DFT results

Task: estimate the r2SCAN result for Sc5In4Tl in P4/mmm.
Answer: density ρ 6.560 g/cc, mean nearest-neighbor separation 3.125 Å, a 3.249 Å, lattice parameter c 21.30 Å and ⟨d⟩ from the Tl site to its 12 NNs 3.190 Å